| Compound | Case | Theory | Remark | Result |
|---|---|---|---|---|
| a-InGaZnO4 model prepared by cooling at 270 K/ps | O atom (bonded to 2 Ga and 2 Zn; 3.08 Å from the defect) at an O vacancy holding two H (charge +2; as one H on metal and a hydroxyl; the missing O was bonded to 3 Zn; nearest metals Zn at 1.8 Å, Zn at 2.2 Å, Zn at 2.5 Å, Zn at 3.2 Å and In at 3.7 Å) | LAK on r2SCAN geometries | such values missed their lab check; a learned potential made the glass | ¹⁷O C_Q -2.87 MHz |
| amorphous In-Ga-Zn oxide (In:Ga:Zn = 10:1:1) | O atom (bonded to 3 In and 1 Ga; to 3 In without the defect; 3.56 Å from the defect) at interstitial H (charge -1; as a hydroxyl; nearest metals In at 2.4 Å, In at 2.5 Å, In at 2.6 Å, In at 2.7 Å and In at 2.9 Å) | r²SCAN | such values missed their lab check; a learned potential made the glass; the structure isn't a minimum in HSE06; it may ionize in a larger cell; metals trap two of the electrons, and in HSE06 such forms are almost never as stable as charge +1; includes a lasting rearrangement of the glass | ¹⁷O C_Q -2.36 MHz; asymmetry ηQ of the quadrupole coupling tensor 0.86 |
| a-InGaZnO (In:Ga:Zn = 2:1:1) | O atom (bonded to 1 In, 1 Ga and 1 Zn; 3.63 Å from the defect) at an O vacancy (charge 0; the missing O was bonded to 2 In and 2 Zn; nearest metals Zn at 1.6 Å, Zn at 1.9 Å, In at 2.1 Å, In at 2.5 Å and Ga at 3.4 Å) | LAK on r2SCAN geometries | such values missed their lab check; a learned potential made the glass | ¹⁷O C_Q 4.24 MHz |
| a-InGaZnO (In:Ga:Zn = 3:1:2) | O atom (bonded to 1 In, 1 Ga and 1 Zn; 3.19 Å from the defect) at an O vacancy holding one H (charge +1; as H on metal; the missing O was bonded to 3 In and 1 Ga; nearest metals In at 2.0 Å, In at 2.2 Å, In at 2.3 Å, Ga at 2.8 Å and Zn at 3.2 Å) | LAK on r2SCAN geometries | such values missed their lab check; a learned potential made the glass | ¹⁷O C_Q 4.53 MHz |
| amorphous indium zinc oxide with an atomic In:Zn ratio of 1:2 | O atom (bonded to 1 In and 3 Zn; 3.79 Å from the defect) at an O vacancy (charge +2; the missing O was bonded to 1 In and 3 Zn; nearest metals In at 2.3 Å, Zn at 2.4 Å, Zn at 2.5 Å, Zn at 2.7 Å and Zn at 3.3 Å) | r²SCAN | such values missed their lab check; a learned potential made the glass | ¹⁷O C_Q 2.26 MHz; asymmetry ηQ of the quadrupole coupling tensor 0.58 |
| amorphous In-Ga-Zn oxide (In:Ga:Zn = 2:1:2) | O atom (bonded to 2 In and 1 Zn; 3.45 Å from the defect) at interstitial H (charge +1; as a hydroxyl; nearest metals In at 2.5 Å, Ga at 2.7 Å, In at 2.7 Å, In at 2.9 Å and Ga at 2.9 Å) | HSE06 on r2SCAN geometries | such values missed their lab check; a learned potential made the glass | ¹⁷O C_Q -5.06 MHz |
| amorphous indium zinc oxide with an atomic In:Zn ratio of 5:1 | O atom (bonded to 3 In; 3.05 Å from the defect) at an O vacancy holding two H (charge +2; as one H on metal and a hydroxyl; the missing O was bonded to 3 In; nearest metals In at 2.1 Å, In at 2.1 Å, In at 2.3 Å, In at 3.4 Å and In at 3.6 Å) | LAK on r2SCAN geometries | such values missed their lab check; a learned potential made the glass; includes a lasting rearrangement of the glass | ¹⁷O C_Q 4.72 MHz |
| amorphous Ga-Zn oxide (Ga:Zn = 2:1) | O atom (bonded to 1 Ga and 3 Zn at 1.90 to 2.08 Å), defect-free, quenched sample 2 | r²SCAN | such values missed their lab check; a learned potential made the glass; the sign means little, as η is near 1 | ¹⁷O C_Q -2.57 MHz; asymmetry ηQ of the quadrupole coupling tensor 0.97 |
| amorphous In-Zn oxide (In:Zn = 1:1) | O atom (bonded to 2 In and 1 Zn; 3.42 Å from the defect) at an O vacancy holding one H (charge -1; as H on metal; the missing O was bonded to 4 In; nearest metals In at 1.9 Å, In at 2.1 Å, In at 2.3 Å, In at 2.6 Å and Zn at 3.1 Å) | HSE06 on r2SCAN geometries | such values missed their lab check; a learned potential made the glass; it may ionize in a larger cell; metals trap two of the electrons, and in HSE06 such forms are almost never as stable as charge +1 | ¹⁷O C_Q 3.22 MHz |
| a-InGaZnO (In:Ga:Zn = 1:1:4) | O atom (bonded to 2 Ga and 2 Zn at 1.87 to 2.25 Å), quenched, defect-free, sample ID 2 | HSE06 on r2SCAN geometries | such values missed their lab check; a learned potential made the glass | ¹⁷O C_Q 4.01 MHz |
| amorphous gallium zinc oxide with an atomic Ga:Zn ratio of 1:2 | O atom (bonded to 1 Ga and 3 Zn at 1.89 to 2.06 Å), quenched, defect-free, sample ID 1 | HSE06 on r2SCAN geometries | such values missed their lab check; a learned potential made the glass | ¹⁷O C_Q -2.47 MHz |
| amorphous gallium zinc oxide with an atomic Ga:Zn ratio of 5:1 | O atom (bonded to 3 Ga; 3.91 Å from the defect) at an O vacancy (charge 0; the missing O was bonded to 3 Ga; nearest metals Ga at 1.6 Å, Ga at 1.6 Å, Ga at 2.3 Å, Ga at 3.3 Å and Ga at 3.7 Å) | r²SCAN | such values missed their lab check; a learned potential made the glass | ¹⁷O C_Q 5.38 MHz; asymmetry ηQ of the quadrupole coupling tensor 0.66 |